When gaseous FeCp(OH) (name: (cyclopentadienyl)(hydroxo)iron) is calculated with binary-encounter-Bethe (BEB) theory on G0W0 levels//ωB97X-D3(BJ) (remark: not checked against measurements), the Maxwellian electron-impact ionization rate coefficient at Te = 2 eV is 6.2e-16 m³/s, the Maxwellian electron-impact ionization rate coefficient at Te = 3 eV is 4.2e-15 m³/s, the Maxwellian electron-impact ionization rate coefficient at Te = 5 eV is 2.4e-14 m³/s and the Maxwellian electron-impact ionization rate coefficient at Te = 10 eV is 1.2e-13 m³/s.
When diamond (Fd-3m) with B on 3.12% of the C sites (5.5×10²¹ cm⁻³) (periodic array of neutral dopants, at the undoped r2SCAN lattice, no spin-orbit coupling) is calculated with HSE06 on r2SCAN geometries (remark: this method missed its lab check), the computed band gap change of the undoped host at the same hole concentration in a jellium background is -0.108 eV, the optical mass of the pristine host at the same hole density with compensating jellium is 0.530 mₑ and the unscreened Drude plasma frequency of the pure host with equivalent jellium-compensated hole doping is 3.80 eV.
When the reaction Co(NH3)2* + 2 Cl* → CoCl2(NH3)2(g) at the added Co atom (originally bonded to 4 Cl) on CoCl2(10-14) carrying one additional CoCl2 formula unit (surface area of 1.49 nm² per cell) is calculated with r2SCAN+rVV10 (remark: not checked against measurements; another spin state is close in energy), the desorption energy (E_des) of the etch product is 1.76 eV.
We ran r2SCAN on HSE06 geometries on the C-Ge pair (C_O–Ge_Zr) in monoclinic ZrO2 (space group P2_1/c) (charge -1, spin 1/2, on the O site with 4 Zr at a mean 2.21 Å, about C1 symmetry, nucleus: O with 3 Zr at 2.04 to 2.15 Å, 2.71 Å from the atom with the most spin) (remark: this charge is never the stable one) and found that its ¹⁷O quadrupolar coupling constant CQ is -1.18 MHz and its net spin within the atom's Voronoi cell is 0.018 electrons.
We ran r2SCAN-D4/SMD//B3LYP-D4 on the aqueous cleavage of the Ge-O bond of Ge(OH)3-OGe(OH)3 (a cluster model of GeO2) by HF2⁻ (no further explicit waters, etchant at 1 mol/L, associative path) (remark: this method missed its lab check; the vibrations don't confirm a saddle; with so few waters the barrier may be far off) and found that its effective activation Gibbs energy at 25 °C (maximum rise above the lowest preceding minimum, reactants included) is 33.2 kJ/mol and its log10 of the reaction rate per bond in 1/s from the Eyring equation at 25 °C with 1 M etchant is 7.0.
We ran HSE06 + one-dimensional multiphonon theory on the Zn-vacancy pair (Zn_Ga–V_Ga) in InGaZnO4 (space group P2/m) (cation-ordered structure, total magnetic moment 0 μB for q = -2 and 1 μB for q = -3, metastable configuration at q = -2) (remark: one charge is never the lowest (negative U); may be a broken-symmetry spin state; the pair isn't bound at some charges; the carrier changes its orbital on the way; from an extrapolated curve; near or past the s-wave limit, so it only shows fast capture; such values missed their lab check badly, and real capture can be far faster) and found that its direct multiphonon hole capture cross-section at 300 K, charge state -3 is 1.7e-13 cm², its direct multiphonon hole capture cross-section at 150 K, charge state -3 is 2.6e-13 cm², its direct multiphonon hole capture cross-section at 450 K, charge state -3 is 1.3e-13 cm², its direct multiphonon hole capture coefficient at 300 K for the defect in charge state -3 is 1.4e-06 cm³/s and its Ea(σp) near 300 K, q = -3 before capture is -0.02 eV.
When an O atom (bonded to 3 In and 1 Zn at 2.00 to 2.38 Å) in In-Ga-Zn oxide (amorphous, 5:1:6 metal atomic ratio) (non-defective cell, melt-quench realization 5) is calculated with r2SCAN with semicore states (remark: such values missed their lab check; a learned potential made the glass), the ¹⁷O quadrupole coupling C_Q (eQV_zz/h) is -2.32 MHz.
When the band of the antisymmetric stretch of H bonded to Ge and Si (one mode per cell) at the reacting site after the step Ge2H6(g) → Ge2H5* + H* (at the two atoms of one dimer (bare Ge and bare Ge)) on Si(001)-2×1 surface without adsorbates (in-plane cell area of 2.4 nm²) is calculated with r2SCAN+rVV10 (remark: not checked against measurements; the product may have lower forms), the IR intensity per cell from the dynamic dipole normal to the surface is 140 km/mol.
We ran r2SCAN+rVV10 on the etch step (*O)3Si(CH3) + HF(g) + H2O(g) → (*O)3SiF + CH4(g) + H2O(g) (HF replacing CH3, with H2O as the proton's relay) on low-cristobalite SiO2(101) carrying 4.9 single silanol (≡Si–OH) sites per nm² (simulation cell of 1.63 nm²) (remark: this method missed its lab check on barriers; a higher saddle may lie on the way; a lower path may exist; other bonds change too) and found that its intrinsic activation barrier (referenced to the adsorbed reactants) is 2.09 eV, its energy of the transition state with respect to the infinitely separated reactants is 0.67 eV and its reverse barrier from the adsorbed products is 2.58 eV.
We ran r2SCAN+rVV10 on SiF2 adsorbed at the bare (100) face of cubic TaN, distorted (undissociated, 0.65 molecules/nm²) (remark: this method missed its lab check; the thin slab distorts; the surface is metastable, as it has a lower form; a bond of the surface opens) and found that its electronic adsorption energy ΔE_ads, exothermic negative is -5.04 eV.
We ran transition-state theory with Eckart tunneling on r2SCAN-D4//ωB97X-D3(BJ) on the gas-phase oxidative-addition pathway from CuI + N2H4 to Cu(NH2)2I (remark: the same calculation in ωB97M-V missed its lab check on rates; spin-contaminated; part of the path wasn't followed, so the barrier may be higher; may be far slower at low pressure; the pair may be trapped as a complex) and found that its log10(k∞/cm³ molecule⁻¹ s⁻¹) at 100 °C is -9.4, its log10(k∞/cm³ molecule⁻¹ s⁻¹) at 200 °C is -9.3, its log10(k∞/cm³ molecule⁻¹ s⁻¹) at 300 °C is -9.3 and its log10(k∞/cm³ molecule⁻¹ s⁻¹) at 400 °C is -9.4.
We ran binary-encounter-Bethe (BEB) theory on Hartree-Fock orbitals with an ωB97M-V threshold on gaseous TiCl3(dmae) (name: trichloro(2-dimethylaminoethoxo)titanium) (remark: not checked against measurements) and found that its total ionisation cross section σ_ion for 100 eV electrons is 24.4 Å², its total ionisation cross section σ_ion for 200 eV electrons is 19.7 Å², its total ionisation cross section σ_ion for 500 eV electrons is 11.7 Å² and its total ionisation cross section σ_ion for 1000 eV electrons is 7.09 Å².
We ran rev-vdW-DF2 on an ordered monolayer of the phosphonic acid C11H23O3P (R-PO(OH)2 → RPO3H* + ½ H2, R = undec-10-enyl) on bare Ir(111) (3.93 molecules per nm², 1 per cell) (remark: this kind of calculation missed its lab check; such changes were mostly too negative) and found that its WF shift vs. uncoated substrate is -1.86 eV.
We ran r2SCAN+rVV10 on the etch step CF4(g) → CF3 (on 1 Al and 1 O) + F (on 1 Al) (CF4 breaking its C-F bond) on bare amorphous Al2O3 (1.11 nm² cell) (remark: one patch of a glass that a learned potential made) and found that its zero-point energy correction to the barrier relative to the adsorbed reactant is -0.03 eV, its vibrational zero-point correction to the saddle-point energy relative to the infinitely separated reactants is -0.01 eV, its zero-point contribution to the adsorption energy of the reactant is 0.02 eV and its zero-point vibrational energy (ZPVE) contribution to the reaction energy from isolated reactants to product is 0.02 eV.
We ran DFT-r2SCAN on an H atom (neighbours In at 1.81 Å (which has 5 O), Zn at 1.82 Å (3 O); nearest O at 2.45 and 2.52 Å) at an O vacancy with one H 2.2 Å away (charge -1; as H on metal; the missing O was bonded to 2 In and 1 Zn; the metals nearest to the vacant site are In at 1.6 Å, Zn at 1.7 Å, In at 2.4 Å, Ga at 3.3 Å and In at 3.5 Å) in amorphous In-Ga-Zn oxide (In:Ga:Zn = 3:1:1) (remark: such values missed their lab check, which had only other elements; a learned potential made the glass; it may ionize in a larger cell; metals trap two of the electrons, and in HSE06 such forms are almost never as stable as charge +1) and found that its ²H QCC (C_Q) is 0.041 MHz and its asymmetry ηQ of the quadrupole coupling tensor is 0.64.
We ran r2SCAN+rVV10 on a (110) superlattice of perovskite BaTiO3 and BaSnO3 (3 and 1 cation planes in turn, stress-free, space group Pmm2) (remark: not checked against measurements) and found that its average Ba bond length is 2.850 angstrom, its shortest Ba–ligand distance is 2.790 angstrom, its effective number of nearest neighbors around Ba is 11.9, its largest Ba displacement magnitude u_max from ideal positions is 0.10 angstrom, its average Ti bond length is 1.955 angstrom and its shortest Ti–ligand distance is 1.823 angstrom.